Simulation summary

monoclinic NiMnP₂O₇ (space group C2) by r2SCAN+U => magnetic moment per atom 0.0 μ_B/atom
tetragonal HfCo₂P₂ (space group I4/mmm) by DFT (r2SCAN) => magnetic moment per atom 0.0 μ_B/atom
triclinic Rb₂Pu₃O₈(TeO₃)₂ (space group P1̄) by r2SCAN+U => magnetic moment per atom 0.3 μ_B/atom
AuCrTe2 (space group R-3m) by r2SCAN+rVV10 => magnetic moment per atom 0.0 μ_B/atom
orthorhombic Mn₂Pd₂Pt (space group Immm) by DFT (r2SCAN) => magnetic moment per atom 0.0 μ_B/atom
triclinic CsPbFe₂Cl₈ (space group P1̄) by r2SCAN+U+rVV10 => magnetic moment per atom 0.8 μ_B/atom
LiLuCu2F8 (space group I422) by r2SCAN+U => magnetic moment per atom 0.0 μ_B/atom
tetragonal K₃Pu₂O₇ (space group I4/mmm) by DFT (r2SCAN) => magnetic moment per atom 0.0 μ_B/atom